DFT results

FeMnB (#12), (110) slab by r2SCAN meta-GGA => surface energy σ 2.4 J/m^2
double perovskite InBa₂SbO₆, (100) slab by r2SCAN meta-GGA => surface energy σ 1.2 J/m^2
RbN₃ (#123), (211) slab by r2SCAN meta-GGA => surface energy σ 0.2 J/m^2
Ti₄Sr₃BaO₁₂ (#123), (101) slab by r2SCAN meta-GGA => surface energy σ 1.3 J/m^2
La3Re2O10 (C2/m), (100) surface by r2SCAN meta-GGA => surface energy σ 0.8 J/m^2
Sc6SbSe4 (Cmcm), (001) surface by r2SCAN meta-GGA => surface energy σ 0.8 J/m^2
Hf4N (Cmce), (001) surface by r2SCAN+rVV10 => surface energy σ 2.5 J/m^2
Co₃Fe₈TiHo (#44), (001) slab by r2SCAN meta-GGA => surface energy σ 2.3 J/m^2
CuSn2Sb3 (Cc), (021) surface by r2SCAN+rVV10 => surface energy σ 0.7 J/m^2
InCo₂Sc₆ (#71), (011) slab by r2SCAN meta-GGA => surface energy σ 1.5 J/m^2
SnPt₂ (#139), (103) slab by r2SCAN meta-GGA => surface energy σ 1.2 J/m^2
Ba₃Ge₂N₂ (#11), (11-1) slab by r2SCAN+rVV10 => surface energy σ 0.8 J/m^2
Co₂HfSi₂ (#139), (001) slab, NSP calculation by r2SCAN meta-GGA => surface energy σ 2.2 J/m^2
Al₃Os (#136), (001) slab by r2SCAN meta-GGA (remark: may be polar) => surface energy σ 2.1 J/m^2
W₁₃Ti₃ (#166), (10-11) slab by r2SCAN meta-GGA => surface energy σ 3.6 J/m^2
AlICl₂ (#12), (20-1) slab by r2SCAN+rVV10 => surface energy σ 0.1 J/m^2
CuLuO₃ (#62), (201) slab by r2SCAN+U+rVV10 => surface energy σ 1.6 J/m^2
NbCaO₃ (#62), (001) slab by DFT (PBEsol) => surface energy σ 1.3 J/m^2
Al₃CuY₃Si₂ (#189), (11-21) slab by r2SCAN meta-GGA => surface energy σ 1.3 J/m^2
GaHfCu₂ (#194), (21-30) slab by DFT (PBEsol) => surface energy σ 2.1 J/m^2
Sr2NiUO6 (P21/c), (010) surface by r2SCAN+U => surface energy σ 1.0 J/m^2
TlSe-type In₀.₅Ga₀.₅Se (#140), (100) slab by r2SCAN+rVV10 (remark: perhaps lowered by a distortion) => surface energy σ 0.3 J/m^2
SmBa₂SbO₆ (#225), (210) slab by r2SCAN+rVV10 => surface energy σ 1.5 J/m^2
Cu2SnTeS2 (Imm2), (100) surface by r2SCAN meta-GGA => surface energy σ 0.3 J/m^2
In₄Hg₂Rb (#139), (310) slab by r2SCAN+rVV10 => surface energy σ 0.4 J/m^2
DyIr2Si2 (P4/nmm), (102) surface by r2SCAN meta-GGA => surface energy σ 1.9 J/m^2
Ti₂ZrHfSb₂ (#107), (110) slab by r2SCAN meta-GGA => surface energy σ 1.3 J/m^2
Be2PbSiP4 (I-4), (112) surface by r2SCAN meta-GGA (remark: may be polar) => surface energy σ 1.0 J/m^2
CdTbRbTe₃ (#63), (011) slab by r2SCAN+rVV10 => surface energy σ 0.4 J/m^2
ZnAl2S4 (Fd-3m), (310) surface by r2SCAN meta-GGA => surface energy σ 0.7 J/m^2
CaGeN (#12), (13-1) slab by r2SCAN meta-GGA => surface energy σ 0.5 J/m^2
ZnTe (F-43m), (331) surface by r2SCAN+rVV10 (remark: may be polar) => surface energy σ 0.6 J/m^2 [lab value: ZnTe (F-43m): surface energy = 0.56 J/m² ((110) face, fracture energy, fracture experiments)]